Computed values

crystal & case & measured & theory & remark & result \\
\hline
IrF$_6$ + HCl → IrClF$_5$ + HF (gas-phase protonolysis) & - & - & r2SCAN-D4//ωB97X-D3(BJ) & the same calculation in ωB97M-V missed its lab check on transition metals' reaction enthalpies; strong spin-orbit coupling is left out & enthalpy change from reactants to products at 298 K -30.8 kJ/mol \\
(2×1)-reconstructed Si$_{0.5}$Ge$_{0.5}$(100) with each dimer atom capped by a single H & O atom (in O2; bonded to O, and to Si of the surface) of reacted O3 (split into O (on Si) and O2 (on Ge and Si)), surface coverage 0.82 nm⁻² & - & r2SCAN on r2SCAN+rVV10 geometries & one random arrangement of the alloy; other products may be lower; less sure, as electrons probably drifted into a level that the hole pulls down & Q$_{Bader}$ of O (final state, incl. core-hole charge) -0.52 e; increase in the adsorbate's Bader electron population with the core hole (an overestimate of the charge transfer) 0.43 \\
amorphous In-Ga-Zn-O (In:Ga:Zn = 4:2:3) & Zn atom (neighbours O at 1.95, 1.95, 1.98 and 1.99 Å; nearest metal Zn at 2.75 Å; 3.22 Å from the defect) at an O vacancy (charge +2; the missing O was bonded to 1 In, 2 Ga and 1 Zn; nearest metals In at 2.2 Å, Ga at 2.2 Å, Ga at 2.4 Å, Zn at 3.1 Å and Ga at 3.2 Å) & - & r2SCAN ΔSCF & not checked against measurements; a learned potential made the glass; the structure isn't a minimum in HSE06; without the cell's charged background, about 0.2 eV higher per unit of positive charge & ΔE$_B$(Zn 2p) with respect to the pristine-film Zn average -0.22 eV \\
gaseous tetraethyltin (SnEt4) & C atom (bonded to 3 H and C; one of 4 alike), isolated-molecule calculation & - & r2SCAN on r2SCAN+rVV10 geometries & - & ground-state Bader charge of C 0.12 e; Q$_{Bader}$ of C (final state, incl. core-hole charge) -1.07 e \\
amorphous Si3N4 with 4.3 NH2 and 4.3 NH per nm² & butanal adsorbed, 1.16 nm² cell, gas at 10 Pa & - & transition-state theory on ωB97M-V//r2SCAN+rVV10 & not checked against measurements; one patch of a glass that a learned potential made; the slab has a lower form & log₁₀ of the equilibrium fractional surface coverage of the undissociated molecule at 250 °C, reactions excluded -6.4 \\
hydroxylated monoclinic HfO2(-111), with 2.3 terminal OH and 2.3 bridging OH per nm² & O atom (bonded to C, and to Hf of the surface; O-C 1.17 Å, O-surface Hf 2.49 Å; one of 2 alike) of intact adsorbed W(CO)6, coverage 0.76 per nm² & - & r2SCAN ΔSCF on r2SCAN+rVV10 geometries & its lab check passed, but had no case like this; a bond of the surface opens & O 1s XPS binding energy referred to the vacuum level of the surface before adsorption and calibrated to a single measured peak 538.14 eV; O 1s BE shift from the substrate signal 2.94 eV; initial-state component of the O 1s binding energy shift with respect to the substrate line 2.57 eV; O 1s final-state shift vs. the substrate line 0.37 eV \\
Ru (0001), bare & reaction SiMe3(NHSiMe3) → C6H18NSi2* + H* (by C-H scission; SiMe3(NHSiMe3) = hexamethyldisilazane), 1.01 nm² of surface per supercell & - & r2SCAN+rVV10 & this method missed its lab check on barriers & E$_a$ from the adsorbed state 0.30 eV; saddle-point energy relative to the isolated reactants -0.76 eV \\
formation of [Bi(C$_3$H$_4$N$_2$)(OH)(H$_2$O)$_4$]²⁺ and 3 H$_2$O from [Bi(H$_2$O)$_8$]³⁺ and C$_3$H$_3$N$_2$⁻ in aqueous solution & ligand, in any protonation state: pyrazole & - & ωB97M-V/SMD//B3LYP-D4 with 12 explicit outer waters & this method missed its lab check; the method's mean absolute error on like measurements is 1.8 log units & log10 of the stability constant at 25 °C 13.8; standard Gibbs free energy of reaction at 25 °C -78.8 kJ/mol \\
clean α-Al$_2$O$_3$(0001) slab & surface Al atom (bonded to 3 O, and to Cl of the adsorbate; 0.3 Å above the adsorbate-free surface's top heavy atom) beside intact adsorbed SiHCl3, surface coverage 0.73 nm⁻² & - & PBEsol ΔSCF on r2SCAN+rVV10 geometries & its lab check passed, but had no case like this; at best metastable, as a reacted form is lower; a bond of the surface opens & Al 2p3/2 BE shift from the substrate signal -0.07 eV \\
purple gold (AuAl$_2$) & - & a = 5.99 Å (C1 (fluorite or antifluorite type)) & PBEsol & - & lattice parameter a 6.0027 Å \\
H–Si(111) (one Si–H bond per top-layer atom) & Cl atom (in ClMoO2; bonded to Mo) of the adsorbed product of the step Si-H* + MoO2Cl2 → Si-MoO2Cl* + HCl, surface coverage 0.87 nm⁻² & - & r2SCAN+rVV10 & the product may have lower forms & interatomic distance between bonded Cl and Mo atoms 2.26 Å; height above the topmost non-hydrogen atom of the adsorbate-free surface 3.5 Å \\
bromine–tantalum neutral-atom pair in isolation & head-on impact, CM-frame energies, lowest electronic state obtained & - & scalar-relativistic CCSD(T) & not checked against measurements; lacks spin-orbit coupling, which matters here & apsis of the collision at 30 eV 1.436 Å; apsis of the collision at 100 eV 1.166 Å \\